Simulation summary

r2SCAN gives Rh2InSn2 in Pmmn a (ρλ)_max (worst transport axis) of 25.9 ×10⁻¹⁶ Ω m².